Relaxed structures from a DFT study of Lu on Hf's site next to S on O's site in HfO2 (P21/c); on the O site with 3 Hf at a mean 2.08 Å

They can include metastable forms, forms that only their symmetry keeps from distorting, and reference structures, such as a clean host or a free molecule. Many lattices were held, and may come from another functional. Learned potentials proposed many of the starting structures, and made any amorphous part.

A supercell with the defect (47 Hf, 1 Lu, 95 O and 1 S atoms, net moment 1 μB), relaxed in HSE06:
144
Lattice="-4.2489 10.3633 -5.2169 4.2489 10.3633 5.2169 11.0918 -5.1816 -5.2374" pbc="T T T"
Hf 7.731 5.378 -8.962
O 6.16 6.514 -7.936
O 6.66 3.857 -7.738
O 6.653 9.03 -7.724
O 8.472 6.034 -7.06
O 8.436 0.886 -7.046
O 3.376 6.011 -7.028
O 8.477 11.232 -7.037
Hf 5.106 4.961 -6.754
Hf 5.091 10.148 -6.747
Hf 7.287 2.403 -6.315
Hf 2.247 7.493 -6.294
Hf 7.309 7.548 -6.324
O 9.026 3.462 -6.051
O -1.029 8.419 -6.109
O 9.029 8.634 -6.056
O 9.023 -1.715 -6.04
O 3.936 3.451 -6.042
O 3.952 8.61 -6.041
O 10.85 6.437 -5.359
O 10.852 11.603 -5.361
O 10.751 -3.877 -5.298
O 5.744 1.265 -5.34
O 10.833 1.279 -5.35
O 0.665 6.399 -5.316
O 5.745 6.435 -5.333
O 0.683 11.596 -5.329
O 5.734 11.618 -5.343
O 6.234 3.934 -5.122
O 1.187 9.075 -5.101
O 6.236 9.11 -5.117
O 8.049 1.742 -4.43
O 2.96 6.903 -4.403
O 8.05 6.899 -4.436
O 2.945 12.101 -4.408
O 8.035 12.08 -4.435
O -2.278 12.258 -4.31
Hf 9.769 2.824 -4.157
Hf -0.459 7.964 -4.152
Hf 9.762 7.986 -4.16
Hf 9.745 13.167 -4.155
Hf 9.725 -2.386 -4.114
Hf 4.647 2.804 -4.147
Hf 4.677 7.989 -4.14
Hf -0.448 13.186 -4.142
Hf 4.665 13.163 -4.136
Hf 6.9 0.226 -3.729
Hf 11.979 0.248 -3.688
Hf 1.762 5.403 -3.695
Hf 6.874 5.399 -3.698
Hf 11.993 5.402 -3.709
Hf 1.78 10.585 -3.68
Hf 6.872 10.575 -3.698
Hf 11.955 10.579 -3.725
Hf 6.866 15.747 -3.703
O 8.617 -0.823 -3.437
O 3.496 4.348 -3.435
O 8.593 4.321 -3.429
O -1.626 9.493 -3.445
O 3.497 9.503 -3.429
O 8.594 9.49 -3.42
O 3.49 14.679 -3.432
O 8.595 14.681 -3.433
O 5.318 1.301 -2.712
O 10.419 1.352 -2.73
O 0.178 6.54 -2.723
O 5.308 6.511 -2.72
O 10.42 6.523 -2.744
O 0.18 11.706 -2.741
O 5.315 11.69 -2.738
O 10.398 11.706 -2.74
O 5.305 16.856 -2.721
O 5.946 -1.41 -2.521
O 5.787 3.834 -2.504
O 0.631 3.942 -2.509
O 10.901 3.855 -2.519
O 0.674 9.042 -2.51
O 5.797 9.02 -2.517
O 10.899 9.033 -2.518
O 0.663 14.195 -2.518
O 5.79 14.2 -2.497
O 7.607 0.853 -1.805
O 2.483 6.041 -1.793
O 7.618 6.048 -1.81
O 12.718 6.048 -1.813
O 2.487 11.226 -1.807
O 7.605 11.22 -1.796
O 2.466 16.341 -1.797
Hf 4.496 -0.334 -1.511
Hf -0.962 5.03 -1.538
Hf 4.207 4.958 -1.544
Hf 9.337 4.972 -1.543
Hf 4.221 10.145 -1.535
Hf 9.328 10.147 -1.534
Hf -0.898 10.152 -1.542
Hf -0.892 15.329 -1.539
Hf 4.222 15.315 -1.531
Hf 6.464 2.382 -1.088
Hf 11.549 2.385 -1.096
Hf 1.315 7.573 -1.09
Hf 6.429 7.553 -1.087
Hf 11.553 7.562 -1.102
Hf 1.322 12.738 -1.087
Hf 6.445 12.738 -1.063
Hf 1.352 17.886 -1.093
Hf 1.131 2.594 -1.042
S 2.239 0.43 -0.906
O 3.019 3.406 -0.866
O 8.175 3.457 -0.818
O 13.254 3.47 -0.832
O 3.014 8.648 -0.813
O 8.146 8.65 -0.787
O 3.039 13.815 -0.817
O 4.829 11.644 -0.164
O 4.868 6.413 -0.12
O 9.988 6.433 -0.131
O 5.304 9.039 0.04
O 5.335 3.915 0.092
O 10.473 3.924 0.101
O 0.184 3.984 0.133
O 0.237 9.119 0.108
O 10.467 9.118 0.087
O 0.234 14.286 0.101
O 5.35 14.281 0.115
O 0.185 19.435 0.131
O 2.041 6.93 0.812
O 7.168 6.922 0.82
O 12.253 6.935 0.818
O 2.056 12.1 0.806
O 7.188 12.169 0.835
O 2.05 17.281 0.818
Hf 3.773 7.978 1.075
Hf 8.908 7.983 1.08
Hf 3.779 13.173 1.072
Hf 6.01 5.388 1.514
Lu 5.99 10.514 1.476
O 2.629 4.352 1.766
O 2.641 9.531 1.798
O 2.588 14.696 1.792
O 7.868 9.514 1.892
O 4.444 6.494 2.482
O 4.437 11.8 2.564
O 4.88 8.964 2.751
Hf 3.364 10.162 3.706
